Computed values

Te-doped m-ZrO2 (P21/c), 12.5 cat% Te, zero external stress, random alloy modelled by one Zr28Te4O64 SQS / LDA (remark: not checked against measurements) / computed energy gap (counting any defect levels): 2.70 eV
anatase TiO2:Gd,Ta (1 Gd and 1 Ta at Ti sites, 8-formula-unit cell), most stable of the configurations tested, unstressed, P1 space group / DD-PBE0 on r²SCAN+rVV10 geometries (remark: not checked against measurements; 4f levels left out) / computed energy gap: 3.68 eV